{"compound": "underdense amorphous InGaZnO4 of density 5.24 g/cm³", "system": "In atom (bonded to 5 O; 3.52 Å from the defect) at an O vacancy holding one H (charge -1; as H on metal; the missing O was bonded to 2 In and 1 Ga; nearest metals Ga at 1.8 Å, In at 2.2 Å, In at 2.5 Å, Ga at 3.2 Å and In at 3.5 Å)", "method": "LAK on r2SCAN geometries", "remark": "such values missed their lab check, which had only other elements; a learned potential made the glass; metals trap two of the electrons, and in HSE06 such forms are almost never as stable as charge +1; includes a lasting rearrangement of the glass; the sign means little, as η is near 1", "¹¹⁵In quadrupole coupling C_Q (eQV_zz/h) [MHz]": 167}
{"compound": "α-cristobalite SiO2(101) with a surface Si–CH3 density of 4.9 nm⁻²", "system": "C atom (in C4H12N2Sn, which has no bond to the surface; bonded to 3 H and N; one of 4 alike) of reacted Sn(NMe2)4 (split into C7H21N3Sn (with CH3 from the slab, with no bond to the surface) and C2H6N (on Si)), surface coverage 0.61 nm⁻²", "method": "r2SCAN+rVV10", "remark": "other products may be lower", "distance from C to its nearest bonded H neighbour [Å]": 1.09, "longest C–H bond [Å]": 1.11, "d_C-N [Å]": 1.44, "height h above the top non-H atom of the adsorbate-free slab [Å]": 5.3}
{"compound": "non-crystalline HfO2 with 6.7 surface OH groups per square nanometer", "system": "reaction Hf(NMe2)4 → HfC8H24N4(H)* (in which the surface's O-H bond parts, with what it took from the surface in brackets; Hf(NMe2)4 = tetrakis(dimethylamido)hafnium) at a full inhibitor layer of pyrrole (bound by pyrrole + OH* → C4H4N* + H2O; 3.3 per nm²), lateral cell area: 1.19 nm²", "method": "HSE06-D3(BJ)//r2SCAN+rVV10", "remark": "not checked against measurements; from a constrained structure, not a true saddle; one patch of a glass that a learned potential made; the top may be a constrained point on the way into the layer", "energy of the transition state with respect to the separated reactants [eV]": -0.74, "change in transition-state energy on inhibition, inhibited minus uninhibited, most favourable site on each surface [eV]": 1.73}
{"compound": "polar orthorhombic (Pca21) Hf0.5Zr0.5O2 with Gd on 6.25% of the cation sites, Ga on 6.25% of the cation sites and compensating vacancies on 3.12% of the O sites", "system": "stress-free, one quasi-random Hf14Zr14Gd2Ga2O62 cell, uniform polarization reversal through the tetragonal structure", "method": "HSE06 on r2SCAN+rVV10 geometries", "remark": "not checked against measurements; the reversed state isn't stable", "barrier for reaching the tetragonal structure [meV per formula unit]": 9.7}
{"compound": "oxygen vacancy near the a-Al2O3/a-InGaZnO4 interface", "system": "5.1 Å into the amorphous Al2O3 from interface 2, total charge +2, reaction: H in the O vacancy + H on a nearby anion → the vacancy + H2", "method": "hybrid DFT (HSE06)", "remark": "one path at one site in one model; not checked against measurements", "forward activation energy [eV]": 1.05}
{"compound": "hydrogen-terminated silicon (111) with one Si-H bond per top-layer atom", "system": "etch step (*Si)3SiCl + H2O(g) → (*Si)2SiCl(OH) + *SiH (H2O breaking the Si-Si back bond), periodic slab with a lateral area of 1.15 nm²", "method": "HSE06-D3(BJ)//r2SCAN+rVV10 with a CCSD(T) cluster correction", "remark": "not checked against measurements", "ΔE_ads prior to reaction (< 0 when bound) [eV]": -0.14, "ΔE_rxn from isolated reactants to product [eV]": 0.15}
{"compound": "amorphous solid CoAl", "system": "melt-quenched, begun with parallel moments", "method": "r2SCAN on PBEsol geometries", "remark": "this functional tends to overestimate metals' moments; a learned potential made the glass", "mean size of an atom's magnetic moment [μB]": 0.51, "largest size of an atom's magnetic moment [μB]": 1.62}
{"compound": "Cu/Cu(100), single adatom at a close-packed step with alternating Cu and Co edge atoms", "method": "r2SCAN+rVV10", "remark": "this method missed its lab check on barriers; the added element's arrangement is assumed", "migration barrier on the upper terrace, by hopping [eV]": 0.620, "migration barrier along the step bottom, by hopping [eV]": 0.359, "step-edge crossing barrier for a downward hop, referenced to the adatom at the upper edge [eV]": 0.883, "ES barrier for descent by hopping, E_saddle(step) − E_saddle(terrace) [eV]": 0.284, "step-descent barrier by exchange, from the upper step edge [eV]": 0.469, "Schwoebel barrier for exchange at the step edge (descent saddle less terrace saddle) [eV]": -0.130}
{"compound": "1st TS of Si-N scission in SiCN wet etching (etchant H3PO4, water solvent, cluster model Si(CH3)(NH2)2-NHSiH3)", "system": "3 further explicit waters, etchant at 1 mol/L, associative path; at this point: Si-O forms", "method": "B3LYP-D4/C-PCM", "silicon–nitrogen separation along the bond to the leaving group [Å]": 1.725, "imaginary frequency magnitude [cm⁻¹]": 38, "Si···O distance for the bond being formed [Å]": 2.091, "angle between the incoming and leaving groups at the reaction center [degrees]": 81}
{"compound": "gaseous ZrCpCl", "system": "name: chloro(cyclopentadienyl)zirconium", "method": "ωB97X-D3(BJ)", "shortest central atom–ligand distance d(Zr–C) [Å]": 2.426, "longest Zr(center)–C(ligand) distance [Å]": 2.517, "Zr–Cl interatomic distance [Å]": 2.388, "Cl–Zr–Cp(centroid) [degrees]": 176}
{"compound": "TiN(100) (clean surface)", "system": "reaction [C4H7O]* + Mo(PhEt)2 → [C4H7O]Mo(PhEt)* + PhEt (Mo(PhEt)2 = bis(ethylbenzene)molybdenum) at a full inhibitor layer of butanal (bound by butanal → C4H7O* + ½ H2; 5.6 per nm²), less one molecule per cell,, at a gas pressure of 10 Pa, in a 1.78 nm² simulation cell", "method": "transition-state theory on r2SCAN+rVV10", "remark": "not checked against measurements; from a constrained structure, not a true saddle; the true top may be higher; with estimated vibrations", "log10 of the site-normalised net rate (s⁻¹) at 150 °C, parallel reactions not considered": -13.7, "log10 of the site-normalised net rate (s⁻¹) at 250 °C, parallel reactions not considered": -10.8, "log10 of the site-normalised net rate (s⁻¹) at 350 °C, parallel reactions not considered": -8.9}
{"compound": "corundum (alumina)", "system": "Cl–vacancy defect pair (Cl_O–V_Al), charge -1, spin 1/2, about C1 symmetry, nucleus: Al with 6 O at 1.85 to 1.97 Å, 3.01 Å from the atom with the most spin", "method": "PBEsol on HSE06 geometries", "e²qQ/h of ²⁷Al [MHz]": 1.54, "net unpaired spin inside the atomic Voronoi polyhedron [electrons]": -0.001}
{"compound": "wurtzite AlN", "space_group": "P63mc", "system": "interstitial Co, with the pure elements as reservoirs", "method": "rev-vdW-DF2 with HSE06 band edges", "remark": "a lower state may be missing; not checked against measurements", "midgap formation energy [eV]": 5.46, "lowest-formation-energy charge state at midgap [e]": 1}
{"compound": "pristine W(110)", "system": "surface W atom (bonded to 10 W, and to Si of the adsorbate; level with the adsorbate-free surface's top heavy atom) beside reacted SiHCl3 (split into Cl2HSi (on W) and Cl (on W)), surface coverage 0.88 nm⁻²", "method": "r2SCAN on r2SCAN+rVV10 geometries", "remark": "other products may be lower", "net Bader charge of the tungsten atom in the ground state [e]": 0.06, "Q_Bader of W (final state, incl. core-hole charge) [e]": -0.54}
{"compound": "wurtzite-structure GaN containing 8.33 at.% magnesium and 8.33 at.% germanium relative to total cations", "system": "zero stress, one Ga40Mg4Ge4N48 special quasirandom structure (SQS)", "method": "hybrid DFT (HSE06)", "remark": "not checked against measurements", "piezoelectrically stiffened longitudinal sound velocity along the c axis [km s⁻¹]": 8.07}
{"compound": "the gas-phase ion-pair formation e⁻ + BMeEt → BMe⁺ + C2H5⁻ + e⁻", "method": "PBE0-D3(BJ)//ωB97X-D3(BJ)", "remark": "not checked against measurements", "thermodynamic energy threshold E_thr at 0 K [eV]": 12.19}